DFT results

crystal & symmetry & case & functional & remark & result \\
\hline
Y,Nb-codoped polar orthorhombic HfO2 (Pca2₁) with 6.25% Y and 6.25% Nb on the cation sites & - & (001)-oriented film, ε = +2% (biaxial), one Hf28Y2Nb2O64 special quasirandom structure, monodomain, x1 along the long cell axis, x3 along P referenced to fluorite & r²SCAN & not checked against measurements & elastic constant C44 85 GPa; elastic constant C55 56 GPa; elastic constant C66 98 GPa \\
gas-phase reaction MoO2Br2 + Si(OH)(OSiH3)3 → MoO(OSi(OSiH3)3)(OH)Br2 & - & second reactant: a molecular model of a lone silanol; surface modeled: silica & ωB97M-V//ωB97X-D3(BJ) & not checked against measurements & reaction enthalpy at 298 K -29.1 kJ/mol; Gibbs energy of reaction at 100 °C and 1 bar 52.6 kJ/mol; Gibbs energy of reaction at 200 °C and 1 bar 74.4 kJ/mol; Gibbs energy of reaction at 300 °C and 1 bar 95.9 kJ/mol; Gibbs energy of reaction at 400 °C and 1 bar 117.3 kJ/mol \\
the aqueous equilibrium [MoF4(H2O)2] + F⁻ ⇌ [MoF5(H2O)]⁻ + H2O & - & - & ωB97M-V/SMD//B3LYP-D4 with no outer waters & this method missed its lab check; the method's mean absolute error on like measurements is 8.1 log units; a structure keeps a stray imaginary mode & log10 of the binding constant at 25 °C 18.8; standard Gibbs energy of reaction at 25 °C -107.3 kJ/mol \\
bilayer of α-In2Se3-type Ga2Se3 (fourfold side down) on α-In2Se3-type Ga2Se3 (fourfold side up) sliding from AcBbA BaAcB to AcBbA CbBaC stacking & - & stacking notation starts at the bottom, capitals mark anions & r2SCAN+rVV10 & not checked against measurements & lattice constant (fixed at the lone layer's) 3.776 Å; magnitude of the electrostatic potential step across a lone α-In2Se3-type Ga2Se3 layer on this lattice 1.285 V; interlayer binding energy (in AcBbA CbBaC stacking) 15.55 meV/Å² \\
vacant O site in amorphous InGaZnO4 (3 K/ps quench) & - & N = 168 atoms, sample 8, EF − E_CBM = 0, with respect to ½O2 & HSE06 (relaxed in HSE06) & a learned potential made the glass; not checked against measurements; corrected for the glass's own relaxation & formation energy at the most stable site (charge +2) 2.16 eV \\
amorphous Al2O3 surface carrying 7.2 × 10¹⁴ OH/cm² & - & band of the antisymmetric C-H stretch of CH3 bonded to Si (6 modes per cell) at the reacting site after the step O-H* + SiMe3(NMe2) → O-SiMe3* + HNMe2, 1.1 nm² supercell & r2SCAN+rVV10 & such values missed their lab check in r2SCAN+rVV10; one small patch, and a learned potential made the glass; the product may have lower forms & harmonic wavenumber (intensity-weighted mean) 3089 cm-1; anharmonic wavenumber (Morse estimate) 2961 cm-1; harmonic wavenumber with D in place of H 2284 cm-1 \\
the reactant complex of the gas-phase reaction HfI4 + cyclo[OSiH2OSiH2OSiH2OSiH2] → Hf(OSiH2OSiH2OSiH2OSiH2I)I3 & - & singlet; second reactant: a molecular model of a siloxane ring of four Si; surface modeled: silica & ωB97M-V//ωB97X-D3(BJ) & not checked against measurements & enthalpy at 298 K relative to the separated reactants -40.3 kJ/mol \\
amorphous In-Ga-Zn oxide (In:Ga:Zn = 4:2:3) & - & O atom (bonded to 3 In and 1 Zn; 2.73 Å from the defect) at an O vacancy holding one H (charge -1; as H on metal; the missing O was bonded to 2 In and 1 Ga; nearest metals In at 1.9 Å, In at 2.1 Å, Ga at 2.9 Å, In at 3.1 Å and Ga at 3.2 Å) & r²SCAN & not checked against measurements; a learned potential made the glass; it may ionize in a larger cell; metals trap two of the electrons, and in HSE06 such forms are almost never as stable as charge +1; includes a lasting rearrangement of the glass; without the cell's charged background, about 0.2 eV higher per unit of positive charge; with the core hole its sign may differ & initial-state O 1s binding-energy shift (relative to its element's mean in the defect-free film) 0.20 eV; initial-state O 1s binding-energy shift (relative to the same atom without the defect) -0.04 eV \\
α-quartz SiO2 & - & copper interstitial defect complexed with a carbon substitutional on silicon, charge +1, C2 symmetry, local vibrational mode: the 3rd highest of 4, in a phonon gap & r²SCAN & its lab check passed, but had no case like this; the structure may be metastable in r2SCAN & harmonic wavenumber 941 cm-1; harmonic wavenumber (¹³C in place of ¹²C at the defect's C) 931 cm-1 \\
boron–zinc neutral-atom pair in isolation & - & lowest-energy state found, classical scattering from the repulsive branch, as a function of c.m. collision energy & scalar-relativistic CCSD(T) & not checked against measurements & momentum-transfer cross section (at 100 eV) 1.92 Å²; momentum-transfer cross section (at 300 eV) 1.05 Å²; momentum-transfer cross section (at 1000 eV) 0.472 Å²; momentum-transfer cross section (at 3000 eV) 0.189 Å² \\
Cl-Si(111) with one Si-Cl bond on each topmost Si atom & - & recoil ejection of SiCl from the surface, kick 25° from the outward normal at a random open azimuth to the group SiCl as a whole, which has 3 Si-Si bonds to the surface and whose Si lies 2.06 Å below the highest atom, 1.15 nm² cell at 0 K & r2SCAN molecular dynamics & not checked against measurements & outward kinetic energy left to the SiCl once it has escaped (estimated after a recoil of 9.819 eV) 0.36 eV \\
an isolated pair of neutral C and In atoms & - & lowest electronic state found, relative to the separate atoms & scalar-relativistic PBE0 & not checked against measurements & interaction energy (0.45 Å apart) 843.6 eV; interaction energy (0.5 Å apart) 630.6 eV; interaction energy (0.6 Å apart) 354.5 eV; interaction energy (0.7 Å apart) 204.0 eV; interaction energy (0.8 Å apart) 122.2 eV; interaction energy (0.9 Å apart) 75.79 eV \\
rutile TiO2 with 1 Pb for Ti and 1 O vacancy in 12 formula units & - & lowest arrangement found, stress-free, space group Pm, the ideal rutile cell's axes a ≤ b & DFT-LDA & not checked against measurements; the rutile cell is partly reconstructed; the rutile cell can't hold a distortion that may lower it; the cell is polar, so this may be a frozen ferroelectric's response; undoped rutile TiO2 comes out much too soft; includes local shifts around the defects & ionic polarization from formal charges 16.6 μC/cm² \\
bare Ge(100), with buckled dimers (p(2×2)) & - & etch step NF3(g) → F (on 1 Ge) + NF2 (on 1 Ge) (NF3 breaking its N-F bond), 1.28 nm² cell & transition-state theory on rev-vdW-DF2//r2SCAN+rVV10 & not checked against measurements & log10 of the rate of crossing the barrier in s⁻¹ (from the gas at 1 Torr, per free site, 25 °C) 3.4; log10 of the rate of crossing the barrier in s⁻¹ (from the gas at 1 Torr, per free site, 250 °C) 3.1; log10 of the rate of crossing the barrier in s⁻¹ (from the gas at 1 Torr, per free site, 600 °C) 3.2; log10 of the rate constant of crossing the barrier in s⁻¹ (from the adsorbed state, 25 °C) 11.6 \\
In-Ga-O in the amorphous phase (In:Ga at. ratio 1:1) & - & O atom (neighbours Ga at 1.84 Å (which has 5 O), In at 2.10 Å (5 O), In at 2.14 Å (6 O)), quenched sample no. 2, free of defects, convolved with a 1 eV broadening function, energies calibrated on the observed peak of ZnO & r2SCAN with half a core hole & such values missed their lab check; a learned potential made the glass & onset of the O K-edge absorption (where the cross-section reaches 0.25 Mb) 532.05 eV; centroid of the O K-edge absorption (over 528 to 548 eV) 538.67 eV; peak energy of the O K-edge absorption (1st of 3 peaks) 534.3 eV; peak energy of the O K-edge absorption (2nd of 3 peaks) 537.7 eV; peak energy of the O K-edge absorption (3rd of 3 peaks) 541.1 eV \\
ScGe2 & Cmcm & - & GGA-PBEsol & not checked against measurements & electron-phonon coupling constant λ 0.427; transport electron-phonon coupling constant λ_tr (along a) 0.459; transport electron-phonon coupling constant λ_tr (along b) 0.440; transport electron-phonon coupling constant λ_tr (along c) 0.439; logarithmic average phonon energy ω_log 17.3 meV \\
metathesis reaction CoCl2 + BH3 → CoHCl + BH2Cl in the gas phase & - & - & collision-limit rate theory on r2SCAN-D4//ωB97X-D3(BJ) & not checked against measurements; no saddle was found, and the real rate may be far lower & log10 of an upper bound on the rate constant in cm³ molecule⁻¹ s⁻¹ (100 °C, high-pressure limit) -17.3; log10 of an upper bound on the rate constant in cm³ molecule⁻¹ s⁻¹ (200 °C, high-pressure limit) -15.3; log10 of an upper bound on the rate constant in cm³ molecule⁻¹ s⁻¹ (300 °C, high-pressure limit) -14.0; log10 of an upper bound on the rate constant in cm³ molecule⁻¹ s⁻¹ (400 °C, high-pressure limit) -13.0 \\
the reaction TaI2* → TaI* + I* on N-terminated ε-TaN(10-11) & - & - & optB88-vdW//rev-vdW-DF2 & this method puts whole depositions too far uphill & reaction energy (each species adsorbed separately) -0.22 eV \\
Pd5ZnP & P4/mmm & r2SCAN-relaxed structure & r2SCAN + SOC + Boltzmann transport with a constant mean free path & not checked against measurements & transverse orbital magnetoresistance Δρ/ρ (averaged over three axes, with field times mean free path at 100 T nm) 1.1 %; transverse orbital magnetoresistance Δρ/ρ (averaged over three axes, with field times mean free path at 1000 T nm) 34 %; longitudinal orbital magnetoresistance Δρ/ρ (averaged over three axes, with field times mean free path at 100 T nm) 0.37 %; longitudinal orbital magnetoresistance Δρ/ρ (averaged over three axes, with field times mean free path at 1000 T nm) 11 % \\
excess Mg atom in non-crystalline TiSi & - & optimized from starting points in the largest free-volume pockets, avg. over sites & RPBE on r2SCAN geometries & not checked against measurements; a learned potential made the glass & solution energy (against bulk Mg) 1.06 eV \\
beta-Si3N4 & - & hydrogen interstitial defect complexed with an aluminum substitutional on silicon, charge -1, spin 1/2, about Cs symmetry, nucleus: N with 3 Si at 1.73 to 1.75 Å, 2.46 Å from the atom with the most spin & r2SCAN on HSE06 geometries & this charge is never the stable one & quadrupole coupling eQVzz/h of ¹⁴N -2.27 MHz; net spin on the atom (in its Voronoi cell) 0.044 electrons \\
bare Ge(001)-2×1 surface & - & reaction Te (adatom) + Ge (top layer) → Te (top layer) + Ge (adatom) (incorporation of an adatom), surface cell area 2.56 nm² & HSE06-D3(BJ)//r2SCAN+rVV10 & not checked against measurements & incorporation energy (negative if favourable) -0.14 eV \\
gas-phase reaction BCl3(NHMe2) → BCl3 + HNMe2 & - & - & CCSD(T)//PBE0-D3(BJ) & - & bond dissociation enthalpy at 298 K 138.7 kJ/mol \\
gas-phase reaction Si(CH3)3(NHSi(CH3)3) + SiH(NH2)3 → SiH(CH3)3 + Si(CH3)3(NHSi(NH2)3) & - & second reactant: a molecular model of a hydride on nitride; surface modeled: silicon nitride & transition-state theory with Eckart tunneling on ωB97M-V//ωB97X-D3(BJ) & not checked against measurements & log10 of the reaction probability per collision (100 °C, high-pressure limit) -26.8; log10 of the reaction probability per collision (200 °C, high-pressure limit) -22.9; log10 of the reaction probability per collision (300 °C, high-pressure limit) -20.3; log10 of the reaction probability per collision (400 °C, high-pressure limit) -18.5 \\
hydrogenated amorphous silicon carbonitride (SiCN:H) with 39% H (modelled as Si36N22C28H54) & - & reaction Si-H + HF → Si-F + H2 of one molecule with one Si-H bond, lowest found in a search over such bonds & r2SCAN on r2SCAN+rVV10 geometries & barely checked against measurements; the glass is a bond-switching model; probably about 0.2 eV too low, to judge by coupled cluster on molecules & transition-state energy (relative to the free gas and the empty glass) 0.66 eV \\
isolated Ru_ad on Co(0001) (biaxial tension, ε = 3%) & - & - & RPBE & not checked against measurements & hopping diffusion barrier in the easiest direction 0.120 eV \\
bare anatase TiO2(101) & - & reaction Ti* + HfCl4(g) → [1 Hf in Ti's place]* + TiCl4(g) at a top Ti atom (originally bonded to 5 O), 1.55 nm² cell & RPBE//r2SCAN+rVV10 & not checked against measurements & reaction energy of the conversion 0.30 eV \\
complex of one oxygen vacancy and 2 hydrogen atoms near the a-Al2O3/a-In3GaZn2O8 interface & - & at a depth of 2.6 Å in amorphous In3GaZn2O8 from interface 1 & HISS & one site in one model; one charge is only metastable; the glass itself may hold the carrier; the passivant doesn't stay bonded at the defect; the defect moves or rebonds away from this site; includes a wider rearrangement of the stack; an unsure charge correction; the same calculation in HSE06 missed its lab check & transition level above valence band of amorphous In3GaZn2O8 (+4/+3) 3.26 eV \\
La4C2Br5 & Immm & r2SCAN-optimized geometry with lattice parameters a < b < c & PBEsol + Boltzmann transport with a constant mean free path & not checked against measurements; without dispersion, so weakly bound layers or chains may lie too far apart & transverse orbital magnetoresistance Δρ/ρ (averaged over three axes, with field times mean free path at 100 T nm) 0.97 %; transverse orbital magnetoresistance Δρ/ρ (averaged over three axes, with field times mean free path at 1000 T nm) 52 %; longitudinal orbital magnetoresistance Δρ/ρ (averaged over three axes, with field times mean free path at 100 T nm) 0.47 %; longitudinal orbital magnetoresistance Δρ/ρ (averaged over three axes, with field times mean free path at 1000 T nm) 9.1 % \\
additional H adatom on Rh(111) already carrying 7.6 H atoms/nm² & - & 1.57 nm² surface supercell & optB88-vdW//rev-vdW-DF2 & the same calculation in rev-vdW-DF2 missed its lab check on clean surfaces; the clean surface's cell may differ in width & change in adsorption energy from the clean surface (positive if weaker) 0.03 eV \\
TS2 for Si–O bond cleavage in Si(OSiH3)2F-OSiH3 (SiO2 cluster model) by aqueous HF2⁻ & - & 3 further explicit waters, etchant at 1 mol/L, associative path; at this point: Si-F forms and 3 H transfers & ωB97M-V/SMD//B3LYP-D4 & - & Si-O Wiberg bond order (bond to the leaving group) 0.56; intrinsic atomic orbital charge on the central Si 1.90 e; intrinsic atomic orbital charge on the leaving O -1.00 e; Si-F Wiberg bond order (forming bond) 0.23 \\
O vacancy near the amorphous Al2O3/amorphous InGaZn4O7 interface & - & layer: amorphous InGaZn4O7, distance from interface 1: 3.7 Å, bonded atoms: 1 In + 3 Zn & TASK & one site in one model; shallow levels aren't counted; a lower structure may be missing & stable charge with the Fermi level at the VBM of amorphous InGaZn4O7 2 e; stable charge with the Fermi level at the CBM of amorphous InGaZn4O7 0.00 e \\